Simulation summary

| Formula | Space group | Case | Theory | Remark | Result |
|---|---|---|---|---|---|
| TiZrGe | Cmcm | +2.4% biaxial strain in the (001) plane | PET-MAD-S 1.6 (machine-learned potential) | - | energy relative to the unstrained cell 13.10 meV/atom; mean in-plane stress, positive in tension 4.622 GPa |
| Hf3ZrO8 | P1 | +0.75% biaxial strain in the (001) plane | MACE-MPA-0 (machine-learned potential) | - | energy relative to the unstrained cell 1.842 meV/atom; mean in-plane stress, positive in tension 3.386 GPa |
| Sn3CaO4 | - | 2D slab, +2% biaxial strain in its plane | DFT (PBE) | - | energy relative to the unstrained cell 4.245 meV/atom; mean in-plane stress, positive in tension 0.972 N/m |
| Sn3Hf3N8 | R-3m | -1% biaxial strain in the (11-20) plane | PET-MAD-S 1.6 (machine-learned potential) | - | energy relative to the unstrained cell 3.346 meV/atom; mean in-plane stress, positive in tension -4.152 GPa |
| Nb5HfN6 | P-6m2 | -1.2% uniaxial strain along [11-20] | MACE-MPA-0 (machine-learned potential) | - | energy relative to the unstrained cell 2.293 meV/atom; uniaxial stress, positive in tension -5.625 GPa |
| WMoSSe3 | P3m1 | -1% biaxial strain in the (0001) plane | PBE+D3(BJ) | - | energy relative to the unstrained cell 3.114 meV/atom; mean in-plane stress, positive in tension -2.522 GPa |
| HgCd2SeTe2 | P3m1 | -0.75% biaxial strain in the (0001) plane | PET-MAD-S 1.6 (machine-learned potential) | - | energy relative to the unstrained cell 0.850 meV/atom; mean in-plane stress, positive in tension -0.539 GPa |
| NbV2TiO8 | Cmmm | -1.2% biaxial strain in the (100) plane | MACE-MPA-0 (machine-learned potential) | - | energy relative to the unstrained cell 4.416 meV/atom; mean in-plane stress, positive in tension -5.442 GPa |
| NiPtSi2 | Pmc2_1 | -1.5% biaxial strain in the (001) plane | RPBE | doubtful: it includes the strain energy of another functional's geometry | energy relative to the unstrained cell 9.554 meV/atom |
| ordered YIn0.5Ga0.5O3 | P-6m2 | +3% biaxial strain in the (0001) plane | PET-OMAD-S (machine-learned potential) | - | energy relative to the unstrained cell 14.54 meV/atom; mean in-plane stress, positive in tension 5.521 GPa |
| Au4VO4 | I-42m | +3% uniaxial strain along [001] | MACE-MPA-0 (machine-learned potential) | - | energy relative to the unstrained cell 2.674 meV/atom; uniaxial stress, positive in tension 1.827 GPa |
| VW4Ge3Si7 | Cm | -3.6% biaxial strain in the (100) plane | PET-OMat-S (machine-learned potential) | - | energy relative to the unstrained cell 57.34 meV/atom; mean in-plane stress, positive in tension -19.50 GPa |
| Ti3Sr2BaO9 | P-3m1 | +2.25% biaxial strain in the (0001) plane | r2SCAN meta-GGA | - | energy relative to the unstrained cell 14.15 meV/atom; mean in-plane stress, positive in tension 8.273 GPa |
| ordered Mg0.25Zn0.75O | I-42m | +3% biaxial strain in the (001) plane | DFT (PBEsol) | - | energy relative to the unstrained cell 5.395 meV/atom; mean in-plane stress, positive in tension 2.479 GPa |
| alpha-lithium aluminate | - | -2.4% biaxial strain in the (0001) plane | DFT (PBEsol) | - | energy relative to the unstrained cell 15.81 meV/atom; mean in-plane stress, positive in tension -13.17 GPa |
| Cd3Pd3Sb2 | Pm | +2% biaxial strain in the (010) plane | PET-OMat-S (machine-learned potential) | - | energy relative to the unstrained cell 3.179 meV/atom; mean in-plane stress, positive in tension 1.099 GPa |
| IrSb3 (iridium triantimonide) | Im-3 | -2.4% uniaxial strain along [111], other dimensions held | r2SCAN meta-GGA | - | energy relative to the unstrained cell 8.872 meV/atom; uniaxial stress, positive in tension -4.747 GPa |
| zinc-blende ZnS | - | +3.6% shear strain between [001] and [110] | r2SCAN meta-GGA | - | energy relative to the unstrained cell 3.964 meV/atom; shear stress 1.802 GPa |
| SnNiAg2 | P4/nmm | +3% biaxial strain in the (110) plane, other dimensions held | DFT (PBEsol) | doubtful | energy relative to the unstrained cell 20.67 meV/atom |
| ordered Si0.5Ge0.5 | P-6m2 | +0.8% biaxial strain in the (0001) plane | r2SCAN meta-GGA | - | energy relative to the unstrained cell 1.817 meV/atom; mean in-plane stress, positive in tension 1.682 GPa |
| Ge2SiN4 | Cc | -1.2% biaxial strain in the (001) plane | DFT (PBEsol) | - | energy relative to the unstrained cell 4.566 meV/atom; mean in-plane stress, positive in tension -5.601 GPa |
| FeMg3B8 | Cmmm | +1.5% biaxial strain in the (001) plane | r2SCAN meta-GGA | doubtful | energy relative to the unstrained cell 4.981 meV/atom; mean in-plane stress, positive in tension 5.774 GPa |
| Hg3Zn5S8 | Pm | +3% uniaxial strain along [010], other dimensions held | DFT-LDA | doubtful | energy relative to the unstrained cell 5.734 meV/atom |
| AgCu5Sn2 | Pm | -2% biaxial strain in the (010) plane | PET-MAD-S 1.6 (machine-learned potential) | - | energy relative to the unstrained cell 5.344 meV/atom; mean in-plane stress, positive in tension -2.920 GPa |